TiVMoPt in F4̄3m, no. 216 | r2SCAN meta-GGA | DOS at the Fermi level (SOC included): 1.05 per eV per atom
LaPd₂Sn₃ in Pbcm, no. 57 | r2SCAN meta-GGA | DOS at the Fermi level (SOC included): 0.38 per eV per atom
La2Pt2Zn in P4/mbm | r2SCAN meta-GGA | DOS at the Fermi level (SOC included): 0.66 per eV per atom | cohesive energy with SOC: 4.87 eV/atom
Sr4AuGa in P4/mmm | r2SCAN+rVV10 | DOS at the Fermi level (SOC included): 0.62 per eV per atom
Sr₃Os₂O₉ in R3̄m, no. 166 | r2SCAN meta-GGA | DOS at the Fermi level (SOC included): 0.44 per eV per atom
Sc₈RuBi₂ in Immm, no. 71 | r2SCAN meta-GGA | DOS at the Fermi level (SOC included): 0.69 per eV per atom
Hf₄ZnGa₁₀Al in P4mm, no. 99 | r2SCAN meta-GGA | DOS at the Fermi level (SOC included): 0.22 per eV per atom
BaAg₄Sn₆ in P6̄m2, no. 187 | r2SCAN meta-GGA | DOS at the Fermi level (SOC included): 0.38 per eV per atom
Ti₃TaGa₂C₂ in P3m1, no. 156 | r2SCAN meta-GGA | DOS at the Fermi level (SOC included): 0.35 per eV per atom
Sc₃Pt₄Al₇ in C2/m, no. 12 | r2SCAN meta-GGA | DOS at the Fermi level (SOC included): 0.44 per eV per atom | cohesive energy with SOC: 5.15 eV/atom
CuAu₂AlTe₄ in I4̄2m, no. 121 | r2SCAN+rVV10 | DOS at the Fermi level (SOC included): 0.51 per eV per atom
HfRhZn₃ in P2₁/m, no. 11 | r2SCAN meta-GGA | DOS at the Fermi level (SOC included): 0.24 per eV per atom | cohesive energy with SOC: 3.55 eV/atom
Sc₃PdPt₂Ga₃ in P6̄2m, no. 189 | r2SCAN meta-GGA | DOS at the Fermi level (SOC included): 0.51 per eV per atom
LaScTiIr₂ in I4̄m2, no. 119 | r2SCAN meta-GGA | DOS at the Fermi level (SOC included): 0.67 per eV per atom | cohesive energy with SOC: 5.90 eV/atom
Au₂Zn in Cmcm, no. 63 | r2SCAN meta-GGA | DOS at the Fermi level (SOC included): 0.23 per eV per atom
LaY₂Mg₃Rh₂Pt in Amm2, no. 38 | r2SCAN meta-GGA | DOS at the Fermi level (SOC included): 0.57 per eV per atom | cohesive energy with SOC: 4.40 eV/atom